First-principles data

Q: What does DD-PBE0 on HSE06 geometries give for Cl on O's site next to Ge on Al's site in alpha-Al2O3 (R-3c) (charge -1, spin 1/2, about C1 symmetry)?
A: The net spin on all the Al atoms is 0.09 electrons, the net spin on all the Cl atoms is 0.06 electrons, the net spin on all the Ge atoms is 0.55 electrons and the net spin on all the O atoms is 0.31 electrons.

Q: What does PBEsol on HSE06 geometries give for a Ti_Mg-Al_Mg pair in rock-salt MgO (spin-3/2 center with charge 0 and roughly C_2v symmetry) (remark: not a gapped ground state in this method)?
A: The net spin on all the Al atoms is 0.02 electrons, the net spin on all the Mg atoms is 0.44 electrons, the net spin on all the O atoms is 0.59 electrons and the net spin on all the Ti atoms is 1.95 electrons.

Task: estimate the PBEsol on HSE06 geometries result for Al on Si's site next to interstitial F in 4H-SiC (P63mc) (4H polytype, charge -1, spin 1/2, on the hexagonal site of Si, about C1 symmetry) (remark: this charge is never the stable one).
Answer: net spin on all the Al atoms 0.04 electrons, net spin on all the C atoms 0.82 electrons, net spin on all the F atoms 0.06 electrons and net spin on all the Si atoms 0.07 electrons

Task: estimate the PBEsol on HSE06 geometries result for Al on Ge's site next to F on O's site in alpha-quartz GeO2 (P3121) (charge -1, spin 1/2, about C1 symmetry) (remark: this charge is never the stable one).
Answer: net spin on all the Al atoms 0.00 electrons, net spin on all the F atoms 0.11 electrons, net spin on all the Ge atoms 0.45 electrons and net spin on all the O atoms 0.43 electrons

Task: estimate the PBEsol on HSE06 geometries result for Al on Hf's site next to La on Hf's site in monoclinic HfO2 (P21/c) (charge -1, spin 1/2, about C1 symmetry) (remark: this charge is never the stable one).
Answer: net spin on all the Al atoms 0.00 electrons, net spin on all the Hf atoms -0.01 electrons, net spin on all the La atoms 0.02 electrons and net spin on all the O atoms 1.00 electrons

Q: What does PBEsol on HSE06 geometries give for a S_N-O_N pair in wurtzite AlN (defect charge +1, electron spin 1/2, point symmetry ~C1) (remark: this charge is never the stable one)?
A: The net spin on all the Al atoms is 0.60 electrons, the net spin on all the N atoms is 0.30 electrons, the net spin on all the O atoms is 0.09 electrons and the net spin on all the S atoms is 0.00 electrons.

Task: estimate the DD-PBE0 on HSE06 geometries result for an Al_Sn-Al_Sn pair in tetragonal rutile SnO2 (q = -1, S = 1/2, approximate Cs symmetry).
Answer: net spin on all the Al atoms -0.01 electrons, net spin on all the O atoms 1.02 electrons and net spin on all the Sn atoms -0.01 electrons

Q: What does PBEsol on HSE06 geometries give for a Mg_Ga-Al_Ga pair in wurtzite GaN (defect charge 0, electron spin 1/2, point symmetry ~C1) (remark: may not be the lowest state of this charge; not fully relaxed; the cell is far too small for this state; not a gapped ground state in this method)?
A: The net spin on all the Al atoms is 0.00 electrons, the net spin on all the Ga atoms is 0.01 electrons, the net spin on all the Mg atoms is 0.00 electrons and the net spin on all the N atoms is 0.99 electrons.